First-principles data

Formula, Case, Method, Remark, Result
amorphous In-Ga oxide (In:Ga = 1:2), "O atom (bonded to 1 In and 2 Ga; 2.91 Å from the defect) at an O vacancy holding one H (charge -1; as H on metal; the missing O was bonded to 1 In and 3 Ga; nearest metals Ga at 1.7 Å, Ga at 1.9 Å, Ga at 2.2 Å, In at 2.5 Å and Ga at 3.4 Å)", r2SCAN, "such values missed their lab check; a learned potential made the glass; it may ionize in a larger cell; metals trap two of the electrons, and in HSE06 such forms are almost never as stable as charge +1; the sign means little, as η is near 1", NQCC C_Q for ¹⁷O 4.73 MHz; quadrupolar asymmetry 0.93
amorphous In-Ga-Zn oxide (In:Ga:Zn = 1:4:1), "O atom (bonded to 2 Ga at 1.82 to 1.85 Å), defect-free, quenched sample 6", HSE06 on r2SCAN geometries, "such values missed their lab check; a learned potential made the glass; the sign means little, as η is near 1", NQCC C_Q for ¹⁷O -5.06 MHz
amorphous Ga-Zn oxide (Ga:Zn = 2:1), "O atom (bonded to 3 Ga and 1 Zn; to 2 Ga and 2 Zn without the defect; 3.82 Å from the defect) at an O vacancy (charge 0; the missing O was bonded to 2 Ga and 2 Zn; nearest metals Zn at 2.1 Å, Ga at 2.2 Å, Ga at 2.2 Å, Zn at 2.3 Å and Ga at 3.5 Å)", HSE06 on r2SCAN geometries, such values missed their lab check; a learned potential made the glass, NQCC C_Q for ¹⁷O -2.54 MHz
non-crystalline In₂O₃, "O atom (bonded to 3 In; to 4 In without the defect; 3.10 Å from the defect) at interstitial H (charge -1; as H on metal; nearest metals In at 2.0 Å, In at 2.1 Å, In at 2.4 Å, In at 2.8 Å and In at 3.3 Å)", LAK on r2SCAN geometries, such values missed their lab check; a learned potential made the glass; usually not the lowest form at this charge, NQCC C_Q for ¹⁷O 4.61 MHz
amorphous oxide of Ga and Zn in the atomic ratio 5:1, "O atom (bonded to 3 Ga at 1.87 to 1.95 Å) (the higher in coupling of 2 such), pristine structure from quench run 4", HSE06 on r2SCAN geometries, such values missed their lab check; a learned potential made the glass, NQCC C_Q for ¹⁷O 4.88 MHz
"amorphous multicomponent oxide with In, Ga and Zn cations in a mole ratio of 3:2:1", "O atom (bonded to 1 In, 1 Ga and 1 Zn; 2.93 Å from the defect) at an O vacancy holding one H (charge +1; as H on metal; the missing O was bonded to 1 In, 1 Ga and 2 Zn; nearest metals In at 2.0 Å, Zn at 2.1 Å, Zn at 2.3 Å, Ga at 2.5 Å and In at 3.6 Å)", r2SCAN, such values missed their lab check; a learned potential made the glass; includes a lasting rearrangement of the glass, NQCC C_Q for ¹⁷O 4.43 MHz; quadrupolar asymmetry 0.88
amorphous oxide of In and Zn in the atomic ratio 1:2, "O atom (bonded to 1 In and 2 Zn; 3.57 Å from the defect) at an O vacancy (charge 0; the missing O was bonded to 2 In and 2 Zn; nearest metals In at 1.8 Å, Zn at 1.8 Å, Zn at 2.5 Å, In at 2.7 Å and Zn at 3.1 Å)", LAK on r2SCAN geometries, such values missed their lab check; a learned potential made the glass, NQCC C_Q for ¹⁷O 2.85 MHz
amorphous In-Ga oxide (In:Ga = 2:1), "O atom (bonded to 2 In and 1 Ga; to 3 In and 1 Ga without the defect; 3.53 Å from the defect) at interstitial H (charge -1; as a hydroxyl; nearest metals Ga at 2.5 Å, In at 2.6 Å, In at 2.7 Å, Ga at 2.8 Å and In at 3.5 Å)", HSE06 on r2SCAN geometries, "such values missed their lab check; a learned potential made the glass; it may ionize in a larger cell; metals trap two of the electrons, and in HSE06 such forms are almost never as stable as charge +1", NQCC C_Q for ¹⁷O 5.80 MHz